r²SCAN+D3(BJ) gives beta-GaS (+6.75% shear, axes [11-20] and [1-100]) a CBM effective mass of 0.45 m_0. r²SCAN gives trigonal Li2CdSTe [#156] (+3% equibiaxial strain in (0001)) a CBM effective mass of 0.18 m_0. r²SCAN+rVV10 gives monoclinic NiN4H6O4 [#12] (under an applied pressure of 4 GPa) (remark: doubtful) a CBM effective mass of 1.44 m_0. r²SCAN gives Al4ZrGeS10 [Amm2] (+0.5% biaxial strain in the (100) plane) (remark: doubtful) a CBM effective mass of 0.90 m_0. DFT-LDA predicts that monoclinic HfSn2PtS8 [#10] (remark: doubtful) has a CBM effective mass of 0.91 m_0. GGA-PBEsol predicts that RbAlAsH [P63mc] has a CBM effective mass of 0.41 m_0. PBEsol+SOC gives Cs2NpI6 [Fm-3m] (remark: doubtful) a CBM effective mass of 5.62 m_0. GGA-PBEsol gives powellite (CaMoO4) (-0.8% equibiaxial strain in (100)) a CBM effective mass of 2.72 m_0.